Crystal  Space group  System  Functional  Result  observed
Mg2Pb3S5  R-3m  -  DFT-r2SCAN  mean atomic volume 22.9 Å³ per atom  -
NbO-type tungsten mononitride  -  -  PET-OMAD-S (machine-learned potential)  GH 203.3 GPa; Hill-averaged Young's modulus 511.8 GPa; elastic stiffness constant C11 781.1 GPa; elastic stiffness constant C12 139.7 GPa; elastic stiffness constant C44 148.6 GPa; νH 0.259  WN (phase not stated): Young's modulus 390 GPa (single crystal)
CaHfCu2  P4/mmm  -  WC  mean atomic volume 18.8 Å³ per atom  -
ScAl3N4  Amm2, orthorhombic  under biaxial strain of -1% in the (010) plane  PET-MAD-S 1.6 (machine-learned potential)  mean κ_lat (T = 300 K) 93.77 W m-1 K-1; orientation-averaged phonon thermal conductivity at 300 K for isotopically pure material 93.84 W m-1 K-1  -
MgP2  I4122  -  DFT (LDA)  lowest zone-center optical phonon frequency (negative if imaginary) 125.8 1/cm  -
MgCd4ZnS6  P3m1, trigonal  -  TASK  mh* (harmonic average over directions) 0.612 m0  -
Cu2MgGeSe4  I-4  -  DFT (LDA)  calculated bandgap 0.17 eV  -
CdSiBi2  I-42d, tetragonal  ε_[100] = -1%, uniaxial  DFT-PBEsol  lowest zone-center optical phonon frequency (negative if imaginary) 10.71 1/cm  -
In2Ga2TeS5  Cm, monoclinic  -  r2SCAN+D3(BJ)  mean atomic volume 24.1 Å³ per atom  -
NaLa2CsTe4  P2/m, monoclinic  lattice fixed to that of NaLa2TlTe4  B3LYP  calculated direct band gap 2.692 eV  -
Mo2Pb3Sb  Fmm2, orthorhombic  -  DFT-PBEsol  mean atomic volume 21.7 Å³ per atom  -
Nb2WMo  C2/m, monoclinic  -  DFT-PBEsol  lowest zone-center optical phonon frequency (negative if imaginary) 153.0 1/cm; EPC constant λ 0.289; electron mean free path at 300 K 15.21 nm  -
Hf4GeC3  Pm-3m  -  DFT-PBEsol  average DOS within approximately ±0.4 eV of the Fermi level 0.165 states/eV per atom; GH 140.2 GPa; Hill-averaged Young's modulus 342.4 GPa; highest zone-center phonon frequency of the computed cell 450.1 1/cm; E_mix (ref. HfC and HfGe, both Fm-3m) 396.2 meV/atom; νH 0.221  -
RuCoPbO6  P312  -  MACE-MPA-0 (machine-learned potential)  mean atomic volume 12.8 Å³ per atom  -
Ta3In  P4/mmm, tetragonal  +2.4% axial strain along [001] at fixed cross-section  DFT-r2SCAN  intrinsic resistivity at 300 K 30.4 micro-ohm cm  -
TaPt  P4/mmm, tetragonal  -  DFT-r2SCAN  average DOS within approximately ±0.2 eV of the Fermi level 0.510 states/eV per atom; mean Fermi speed 6.648 10⁵ m/s  -